Task: estimate the LDA result for rhombohedral Co2CuAl4 (No. 166).
Answer: density of states within about 0.2 eV of the Fermi level 0.328 states/eV per atom

Q: What does PBEsol give for tetragonal NiPt5 (No. 123)?
A: The density of states within about 0.2 eV of the Fermi level is 1.713 states/eV per atom, the spin polarisation near the Fermi level is -7.13 %, the largest spin moment on one atom is 0.539 μB and the orbital moment of the most magnetic element is 0.010 μB.

Q: What does r2SCAN give for trigonal Fe3Al2Sn (No. 164)?
A: The density of states within about 0.2 eV of the Fermi level is 0.608 states/eV per atom, the spin polarisation near the Fermi level is -52.48 % and the largest spin moment on one atom is 2.362 μB.

Q: What does LDA give for trigonal Ti3Co4Ag (No. 156)?
A: The density of states within about 0.2 eV of the Fermi level is 1.314 states/eV per atom, the spin polarisation near the Fermi level is -39.50 % and the largest spin moment on one atom is 1.623 μB.